According to optB88-vdW//rev-vdW-DF2, BCl3 adsorbed on Ir(111) (remark: the same calculation in rev-vdW-DF2 missed its lab check) has an adsorption energy (negative if bound) of -1.23 eV and a formation energy (against HCl(g), BH3(g) and H2(g)) of -3.65 eV.